{"formula": "an isolated pair of neutral B and Ga atoms", "case": "lowest electronic state found, head-on collision, by centre-of-mass energy", "xc": "scalar-relativistic MP2", "remark": "not checked against measurements", "r_min at 1 eV [Å]": 1.542, "r_min at 3 eV [Å]": 1.435, "r_min at 10 eV [Å]": 1.232, "r_min at 30 eV [Å]": 0.986, "r_min at 100 eV [Å]": 0.718, "r_min at 300 eV [Å]": 0.522}
{"formula": "an isolated pair of neutral Mg and Xe atoms", "case": "lowest electronic state found, head-on collision, by centre-of-mass energy", "xc": "scalar-relativistic CCSD(T)", "remark": "not checked against measurements", "r_min at 1 eV [Å]": 2.648, "r_min at 3 eV [Å]": 2.197, "r_min at 10 eV [Å]": 1.780, "r_min at 30 eV [Å]": 1.426, "r_min at 100 eV [Å]": 1.052, "r_min at 300 eV [Å]": 0.789}
{"formula": "free pair of neutral nitrogen and strontium atoms", "case": "head-on impact, CM-frame energies, lowest electronic state obtained", "xc": "scalar-relativistic LDA", "remark": "not checked against measurements", "r_min at 1000 eV [Å]": 0.4103, "r_min at 3000 eV [Å]": 0.2629}
{"formula": "free pair of neutral fluorine and thallium atoms", "case": "head-on impact, CM-frame energies, lowest electronic state obtained", "xc": "scalar-relativistic LDA", "remark": "not checked against measurements", "r_min at 300 eV [Å]": 0.736, "r_min at 1000 eV [Å]": 0.519, "r_min at 3000 eV [Å]": 0.3524}
{"formula": "free pair of neutral bromine and technetium atoms", "case": "head-on impact, CM-frame energies, lowest electronic state obtained", "xc": "scalar-relativistic r2SCAN", "remark": "not checked against measurements; r2SCAN's free Tc atom has a configuration that isn't the lowest in CCSD(T)", "r_min at 1 eV [Å]": 1.829, "r_min at 3 eV [Å]": 1.756, "r_min at 10 eV [Å]": 1.605, "r_min at 30 eV [Å]": 1.396, "r_min at 100 eV [Å]": 1.131}
{"formula": "system of two uncharged Rh atoms in free space", "case": "head-on impact, CM-frame energies, lowest electronic state obtained", "xc": "scalar-relativistic MP2", "remark": "not checked against measurements", "r_min at 30 eV [Å]": 1.354, "r_min at 100 eV [Å]": 1.127, "r_min at 300 eV [Å]": 0.913, "r_min at 3000 eV [Å]": 0.4945}
{"formula": "free pair of neutral niobium and tantalum atoms", "case": "head-on impact, CM-frame energies, lowest electronic state obtained", "xc": "scalar-relativistic ωB97M-V", "remark": "not checked against measurements; lacks spin-orbit coupling, which matters here", "r_min at 1 eV [Å]": 1.728, "r_min at 3 eV [Å]": 1.668, "r_min at 10 eV [Å]": 1.539, "r_min at 30 eV [Å]": 1.371, "r_min at 100 eV [Å]": 1.147}
{"formula": "free pair of neutral chromium and lead atoms", "case": "head-on impact, CM-frame energies, lowest electronic state obtained", "xc": "scalar-relativistic LDA", "remark": "not checked against measurements; lacks spin-orbit coupling, which matters here", "r_min at 1 eV [Å]": 1.974, "r_min at 3 eV [Å]": 1.864, "r_min at 10 eV [Å]": 1.668, "r_min at 30 eV [Å]": 1.437, "r_min at 100 eV [Å]": 1.152}
{"formula": "an isolated pair of neutral Li and Nb atoms", "case": "lowest electronic state found, head-on collision, by centre-of-mass energy", "xc": "scalar-relativistic LDA", "remark": "not checked against measurements", "r_min at 1 eV [Å]": 1.697, "r_min at 3 eV [Å]": 1.483, "r_min at 10 eV [Å]": 1.201, "r_min at 30 eV [Å]": 0.968, "r_min at 100 eV [Å]": 0.708, "r_min at 300 eV [Å]": 0.4991}
{"formula": "an isolated pair of neutral Nb and Ir atoms", "case": "lowest electronic state found, head-on collision, by centre-of-mass energy", "xc": "scalar-relativistic MP2", "remark": "not checked against measurements", "r_min at 300 eV [Å]": 0.947, "r_min at 1000 eV [Å]": 0.718, "r_min at 3000 eV [Å]": 0.527}
{"formula": "an isolated pair of neutral Ni and I atoms", "case": "lowest electronic state found, head-on collision, by centre-of-mass energy", "xc": "scalar-relativistic ωB97M-V", "remark": "not checked against measurements", "r_min at 1000 eV [Å]": 0.629, "r_min at 3000 eV [Å]": 0.453}
{"formula": "free pair of neutral potassium and titanium atoms", "case": "head-on impact, CM-frame energies, lowest electronic state obtained", "xc": "scalar-relativistic r2SCAN", "remark": "not checked against measurements", "r_min at 1000 eV [Å]": 0.4789, "r_min at 3000 eV [Å]": 0.3157}
{"formula": "free pair of neutral yttrium and rhodium atoms", "case": "head-on impact, CM-frame energies, lowest electronic state obtained", "xc": "scalar-relativistic PBE0", "remark": "not checked against measurements", "r_min at 1 eV [Å]": 1.658, "r_min at 3 eV [Å]": 1.611, "r_min at 10 eV [Å]": 1.501, "r_min at 30 eV [Å]": 1.340, "r_min at 100 eV [Å]": 1.117, "r_min at 300 eV [Å]": 0.904}
{"formula": "free pair of neutral oxygen and zinc atoms", "case": "head-on impact, CM-frame energies, lowest electronic state obtained", "xc": "scalar-relativistic r2SCAN", "remark": "not checked against measurements", "r_min at 1000 eV [Å]": 0.3897, "r_min at 3000 eV [Å]": 0.2464}
{"formula": "free pair of neutral iron and tungsten atoms", "case": "head-on impact, CM-frame energies, lowest electronic state obtained", "xc": "scalar-relativistic ωB97M-V", "remark": "not checked against measurements", "r_min at 300 eV [Å]": 0.841, "r_min at 1000 eV [Å]": 0.638, "r_min at 3000 eV [Å]": 0.4627}
{"formula": "free pair of neutral fluorine and cesium atoms", "case": "head-on impact, CM-frame energies, lowest electronic state obtained", "xc": "scalar-relativistic PBE0", "remark": "not checked against measurements", "r_min at 1 eV [Å]": 1.588, "r_min at 3 eV [Å]": 1.522, "r_min at 10 eV [Å]": 1.373, "r_min at 30 eV [Å]": 1.180, "r_min at 100 eV [Å]": 0.949, "r_min at 300 eV [Å]": 0.727}
{"formula": "free pair of neutral tantalum and bismuth atoms", "case": "head-on impact, CM-frame energies, lowest electronic state obtained", "xc": "scalar-relativistic ωB97M-V", "remark": "not checked against measurements", "r_min at 300 eV [Å]": 1.037, "r_min at 1000 eV [Å]": 0.786, "r_min at 3000 eV [Å]": 0.592}
{"formula": "free pair of neutral hydrogen and tantalum atoms", "case": "head-on impact, CM-frame energies, lowest electronic state obtained", "xc": "scalar-relativistic ωB97M-V", "remark": "not checked against measurements; lacks spin-orbit coupling, which matters here", "r_min at 1 eV [Å]": 1.228, "r_min at 3 eV [Å]": 1.140, "r_min at 10 eV [Å]": 0.968, "r_min at 30 eV [Å]": 0.764, "r_min at 100 eV [Å]": 0.542}
{"formula": "free pair of neutral ruthenium and rhodium atoms", "case": "head-on impact, CM-frame energies, lowest electronic state obtained", "xc": "scalar-relativistic MP2", "remark": "not checked against measurements", "r_min at 100 eV [Å]": 1.119, "r_min at 300 eV [Å]": 0.910, "r_min at 1000 eV [Å]": 0.690, "r_min at 3000 eV [Å]": 0.491}
{"formula": "free pair of neutral titanium and rhodium atoms", "case": "head-on impact, CM-frame energies, lowest electronic state obtained", "xc": "scalar-relativistic Hartree-Fock", "remark": "not checked against measurements", "r_min at 3 eV [Å]": 1.787, "r_min at 10 eV [Å]": 1.477, "r_min at 30 eV [Å]": 1.261, "r_min at 100 eV [Å]": 1.014, "r_min at 300 eV [Å]": 0.802, "r_min at 1000 eV [Å]": 0.592}
{"formula": "an isolated pair of neutral Kr and Te atoms", "case": "lowest electronic state found, head-on collision, by centre-of-mass energy", "xc": "scalar-relativistic ωB97M-V", "remark": "not checked against measurements", "r_min at 1 eV [Å]": 2.623, "r_min at 3 eV [Å]": 2.164, "r_min at 10 eV [Å]": 1.838, "r_min at 30 eV [Å]": 1.549, "r_min at 100 eV [Å]": 1.224, "r_min at 300 eV [Å]": 0.943}
{"formula": "free pair of neutral carbon and silicon atoms", "case": "head-on impact, CM-frame energies, lowest electronic state obtained", "xc": "scalar-relativistic MP2", "remark": "not checked against measurements", "r_min at 30 eV [Å]": 0.930, "r_min at 100 eV [Å]": 0.667, "r_min at 300 eV [Å]": 0.4644, "r_min at 1000 eV [Å]": 0.2886, "r_min at 3000 eV [Å]": 0.1603}
{"formula": "free pair of neutral iron and cadmium atoms", "case": "head-on impact, CM-frame energies, lowest electronic state obtained", "xc": "scalar-relativistic MP2", "remark": "not checked against measurements; less sure, as one determinant describes the pair poorly", "r_min at 30 eV [Å]": 1.368}
{"formula": "free pair of neutral tin and rhenium atoms", "case": "head-on impact, CM-frame energies, lowest electronic state obtained", "xc": "scalar-relativistic ωB97M-V", "remark": "not checked against measurements; lacks spin-orbit coupling, which matters here", "r_min at 1 eV [Å]": 2.061, "r_min at 3 eV [Å]": 1.960, "r_min at 10 eV [Å]": 1.773, "r_min at 30 eV [Å]": 1.541, "r_min at 100 eV [Å]": 1.248}